First-principles data

At the r2SCAN meta-GGA level, diffusion of the interstitial O along the coincidence interface of Si-terminated CoSi2(111) with β-Si3N4(0001) (matched at 4:1 surface cells, rotated by 0°, Si3N4 strained by -1.2% and -1.2%) (remark: this method missed its lab check; an idealized interface; depends on the coverage, as the cell is narrow) shows a segregation energy from the same defect in bulk CoSi2 (negative if bound) of -2.37 eV.